Simulation summary

[DFT-PBEsol] SrAs2O6 (P-31m), (11-20) surface, 4.9 Å film: mean nearest-neighbour (NN) spacing = 1.823 Å, separation of the film's two opposite outermost atomic planes = 4.166 Å, minimum interatomic distance = 1.679 Å